CuZrF6 [P2/c] by SevenNet-l3i5 (machine-learned potential) → E_f -2.84 eV atom⁻¹
Mo3Co4Ni5 [P4/mmm], -0.75% uniaxial strain along [110] by EAM (force field) → uniaxial tensile stress (negative in compression) 0.152 GPa
MoPt5Cu4 [P4/mmm], +1% biaxial strain in the (001) plane by SOGGA → density of states N(E) averaged over approximately EF ± 0.2 eV 0.817 states/eV per atom
Rh2O3(II)-type ferric oxide by BEEF-vdW → net spin moment 1.56 μ_B/atom; vs observed: Fe2O3 (γ, Fd-3m): saturation moment per atom 0.48 μB (per Fe8/3O4 formula unit)
Zr2CoNi [Amm2] by vdW-DF-C09 → density of states N(E) averaged over approximately EF ± 0.2 eV 0.845 states/eV per atom, Fermi velocity averaged over the Fermi surface 3.019 10⁵ m/s
Sn2PtTe6 [P-3m1] by DFT (r2SCAN) (remark: doubtful: it includes the strain energy of another functional's geometry) → E_f -0.24 eV atom⁻¹
SrMg2Sb2O8 [R-3] by HSE06+BSE → Eb (lowest direct exciton) 0.854 eV, lowest dipole-allowed exciton energy 3.036 eV, refractive index at 589 nm including excitonic effects 1.968
C7H10O5 [P21], at 3 GPa by r2SCAN+D3(BJ) (remark: without LO-TO splitting) → highest-frequency Γ mode without LO–TO splitting 3268 cm⁻¹